Computed values

According to r2SCAN, a freestanding 0.94 nm thick membrane with (10-10) surface orientation, made of ruthenium metal [P63/mmc, No. 194] (8 atomic layers, both faces Ru-terminated and cut 0.78 Å above the next layer) (remark: magnetic here, unlike the bulk, perhaps spuriously) has a relaxed interlayer distance between layers 1 and 2 from the top of 0.673 angstrom, a relaxed interlayer distance between layers 2 and 3 from the top of 1.543 angstrom and a relaxed interlayer distance between layers 3 and 4 from the top of 0.766 angstrom.
At the LAK on r²SCAN geometries level, a Zn atom (bonded to 4 O at 1.89 to 2.05 Å) in indium zinc oxide (amorphous, 1 In per 5 Zn) (defect-free, quenched sample 2) (remark: such values missed their lab check; a learned potential made the glass) shows an electric quadrupole interaction constant C_Q(⁶⁷Zn) of -27.8 MHz.
At the DD-PBE0 on HSE06 geometries level, a La substitutional on Al in alpha-aluminium oxide (charge +1, spin 1/2, about C1 symmetry, nucleus: Al with 6 O at 1.78 to 2.22 Å, 2.22 Å from the atom with the most spin) (remark: the isotropic part lacks core polarization) shows an isotropic component of the aluminum-27 hyperfine interaction of -23.2 MHz and a b(²⁷Al) = (A∥ − A_iso)/2 of 0.42 MHz.
According to dielectric-dependent range-separated hybrid r²SCAN, Fe on W's site in free-standing monolayer 2H-WSe2 (remark: such values missed their lab check) has an E(-2/-1) - E_VBM of 2.43 eV, an E_CBM - E(-2/-1) of 0.15 eV and a (-1/-2) transition level referenced to vacuum of -3.34 eV.